Task: estimate the r2SCAN+rVV10 result for rhombohedral RbTmS2 (10-14) with a hexagonal CdS (10-10) overlayer, coincidence cell 4.
Answer: work per unit area to separate the interface into two free surfaces 0.550 J m-2, minimum atom–atom distance between film and substrate 2.55 Å and interface dipole potential 1.26 eV

Q: What does r2SCAN+rVV10 with HSE06 band edges give for trigonal HfS2 (0001) grown on rhombohedral Sb2Te3 (0001)?
A: The valence band offset of HfS2 with respect to Sb2Te3 is -1.82 eV and the conduction band offset of HfS2 with respect to Sb2Te3 is -0.185 eV.

Task: estimate the r2SCAN+rVV10 result for cubic InP (111)B with a trigonal CaCd2P2 (0001) overlayer.
Answer: work per unit area to separate the interface into two free surfaces 1.17 J m-2, minimum atom–atom distance between film and substrate 2.45 Å and interface dipole potential -0.150 eV

Task: estimate the r2SCAN result for B20 TcSi.
Answer: shear modulus G 107 GPa and elastic modulus (E) 280 GPa

Task: estimate the r2SCAN+rVV10 result for SiO2 (001) (I-42d) with a tetragonal AlInP2 (001) [zincblende (100)] overlayer, coincidence cell 2.
Answer: minimum atom–atom distance between film and substrate 2.00 Å

Task: estimate the r2SCAN+rVV10 result for cubic CdTe (110) with a rhombohedral TlSbTe2 (10-14) overlayer.
Answer: work per unit area to separate the interface into two free surfaces 0.400 J m-2, minimum atom–atom distance between film and substrate 2.91 Å and interface dipole potential -0.380 eV

Task: estimate the HSE06 + SOC result for the AlPSb (Sb fraction 0.0625)/InGaP (In fraction 0.3125) interface (substrate: In0.3125Ga0.6875P(001)).
Answer: conduction band offset of In0.3125Ga0.6875P with respect to AlP0.9375Sb0.0625 0.567 eV, valence band offset of AlP0.9375Sb0.0625 with respect to In0.3125Ga0.6875P -0.213 eV, computed Eg(AlP0.9375Sb0.0625) 1.79 eV and computed Eg(In0.3125Ga0.6875P) 2.14 eV

Task: estimate the r2SCAN+rVV10 result for tetragonal GeO2 (100) with an orthorhombic AlTaO4 (001) overlayer.
Answer: work per unit area to separate the interface into two free surfaces 2.73 J m-2, minimum atom–atom distance between film and substrate 1.85 Å and interface dipole potential -1.23 eV

Q: What does r2SCAN+rVV10 give for cubic ZrRh3 (110) with a cubic FeCo (110) overlayer?
A: The work per unit area to separate the interface into two free surfaces is 4.63 J m-2, the minimum atom–atom distance between film and substrate is 2.44 Å and the contact potential difference Φ(FeCo) − Φ(ZrRh3) is 0.623 eV.

Task: estimate the r2SCAN+rVV10 with HSE06 band edges result for trigonal HfSe2 (0001) grown on tetragonal ZnCN2 (110).
Answer: valence band offset of HfSe2 with respect to ZnCN2 1.06 eV and conduction band offset of HfSe2 with respect to ZnCN2 -2.86 eV

Task: estimate the r2SCAN result for the amorphous Zr0.8La0.2O1.16N0.5–4H-SiC interface (remark: a learned potential made the glass).
Answer: insulator mass density ρ 5.59 g/cm³ and high-frequency dielectric constant of the insulator 5.46

Task: estimate the a dielectric-dependent hybrid + SOC result for the β-(In0.125Ga0.875)2O3/β-Al1.25In0.25Ga0.5O3 interface (substrate: β-Al0.25Ga1.75O3(−201)).
Answer: conduction band offset of β-Al1.25In0.25Ga0.5O3 with respect to β-(In0.125Ga0.875)2O3 0.801 eV, computed Eg(β-(In0.125Ga0.875)2O3) 4.90 eV and computed Eg(β-Al1.25In0.25Ga0.5O3) 5.99 eV

Q: What does r2SCAN+rVV10 with HSE06 band edges give for I4/mmm Sr3Ti2O7(001) on P63mc MgTe(11-20)?
A: The valence band offset of Sr3Ti2O7 with respect to MgTe is -1.79 eV and the conduction band offset of Sr3Ti2O7 with respect to MgTe is -1.45 eV.

Task: estimate the r2SCAN+rVV10 result for P63/mcm Y5Ge3(0001) on P63mc CdSe(10-10) (remark: this method failed a lab check: work of separation).
Answer: work per unit area to separate the interface into two free surfaces 1.88 J m-2

Q: What does r2SCAN+rVV10 with HSE06 band edges give for cubic CaF2 (111) grown on rhombohedral YOF (01-12), coincidence cell 2?
A: The valence band offset of CaF2 with respect to YOF is -2.42 eV and the conduction band offset of CaF2 with respect to YOF is 0.415 eV.

Task: estimate the r2SCAN+rVV10 with HSE06 band edges result for cubic NaI (100) grown on cubic Bi4Si3O12 (100).
Answer: valence band offset of NaI with respect to Bi4Si3O12 1.32 eV and conduction band offset of NaI with respect to Bi4Si3O12 0.955 eV

Q: What does r2SCAN+rVV10 give for the 1L MoSe2/Au (110) interface?
A: The unrelaxed separation energy per unit area is 0.819 J m-2, the height of the monolayer above the substrate surface is 2.56 Å, the WF of the contact is 5.01 eV and the ΔE_vac on adding the sheet is -0.636 eV.

Task: estimate the r2SCAN+rVV10 result for rhombohedral RbErS2 (0001) with a cubic Ti3AlN (100) overlayer, coincidence cell 2.
Answer: minimum atom–atom distance between film and substrate 3.16 Å and interface dipole potential 2.03 eV

Task: estimate the r2SCAN+rVV10 result for orthorhombic KO (111) with a rhombohedral CaCO3 (10-14) overlayer.
Answer: work per unit area to separate the interface into two free surfaces 0.537 J m-2, minimum atom–atom distance between film and substrate 2.33 Å and interface dipole potential 1.79 eV

Task: estimate the r2SCAN+rVV10 with HSE06 band edges result for cubic Nb (110)/cubic KTaO3 (110) (remark: this method failed a lab check: a barrier's change between two metals on one substrate).
Answer: n-type Schottky barrier -0.165 eV and p-type Schottky barrier 3.60 eV

Q: What does r2SCAN+rVV10 give for trigonal MgBr2 (0001) with a cubic PrH2 (111) overlayer, coincidence cell 2 (remark: this method failed a lab check: work of separation)?
A: The work per unit area to separate the interface into two free surfaces is 0.214 J m-2.

Q: What does r2SCAN give for the HfTi–amorphous Al2O3 interface (remark: a learned potential made the glass; this method failed a lab check: effective work function on HfO₂)?
A: The EWF is 3.79 eV.

Q: What does r2SCAN+rVV10 with HSE06 band edges give for tetragonal GeO2 (100) grown on cubic Lu2O3 (110)?
A: The valence band offset of GeO2 with respect to Lu2O3 is -1.27 eV and the conduction band offset of GeO2 with respect to Lu2O3 is -3.23 eV.

Task: estimate the r2SCAN+rVV10 result for P4/mmm TiAl(101) on P63/mmc MoS2(0001) (remark: this method failed a lab check: work of separation).
Answer: work per unit area to separate the interface into two free surfaces 1.24 J m-2

Task: estimate the HSE06 + SOC result for the InAlAs (In fraction 0.5)/InAlP (In fraction 0.9375) interface (substrate: InP(001)).
Answer: conduction band offset of In0.9375Al0.0625P with respect to In0.5Al0.5As -0.140 eV, valence band offset of In0.5Al0.5As with respect to In0.9375Al0.0625P 0.194 eV, computed Eg(In0.5Al0.5As) 1.43 eV and computed Eg(In0.9375Al0.0625P) 1.48 eV

Task: estimate the r2SCAN+rVV10 result for cubic BN (110) with a tetragonal TiAl (101) overlayer (remark: this method failed a lab check: work of separation).
Answer: work per unit area to separate the interface into two free surfaces 2.61 J m-2

Q: What does r2SCAN+rVV10 give for cubic Ca2Ta2O7 (100) with a tetragonal SrMoO4 (001) overlayer?
A: The minimum atom–atom distance between film and substrate is 2.14 Å and the interface dipole potential is 0.236 eV.

Q: What does r2SCAN+rVV10 with HSE06 band edges give for tetragonal Sn (100)/cubic Xe (100) (remark: this method failed a lab check: a barrier's change between two metals on one substrate)?
A: The n-type Schottky barrier is 2.94 eV and the p-type Schottky barrier is 4.03 eV.

Task: estimate the r2SCAN+rVV10 with HSE06 band edges result for hexagonal AlB2 (10-12)/cubic ZnRh2O4 (100), coincidence cell 2 (remark: this method failed a lab check: a barrier's change between two metals on one substrate).
Answer: n-type Schottky barrier 1.26 eV and p-type Schottky barrier 1.68 eV

Q: What does r2SCAN+rVV10 give for tetragonal Cs2HgO2 (110) with a cubic Pd (100) overlayer, coincidence cell 2?
A: The minimum atom–atom distance between film and substrate is 2.17 Å and the interface dipole potential is 2.87 eV.

Task: estimate the HSE06 + SOC result for the AlGaN (Al fraction 0.1875)/In0.3125Al0.5Ga0.1875N interface (substrate: Al0.1875Ga0.8125N(10−10)) (remark: this method failed a lab check: barrier for holes).
Answer: valence band offset of Al0.1875Ga0.8125N with respect to In0.3125Al0.5Ga0.1875N -0.291 eV

Task: estimate the r2SCAN result for orthorhombic strontium bismuth niobium oxide (Cmc2_1, No. 36).
Answer: net spin moment 0.0 μ_B/atom